First-principles data

When the reaction GeH3SiH3(g) → GeH3* + SiH3* (dissociative adsorption) at two neighbouring rebonded atoms at a step's foot (bare Si and bare Si) on otherwise H-covered Si(001)-2×1 with rebonded SB steps (4.73 nm² cell) is calculated with transition-state theory on HSE06-D3(BJ)//r²SCAN+rVV10 (remark: r2SCAN+rVV10 missed its lab check on barriers), the log10[k(800 °C)/s⁻¹], starting from the adsorbed state is 11.4 and the log10[k(1000 °C)/s⁻¹], starting from the adsorbed state is 11.5.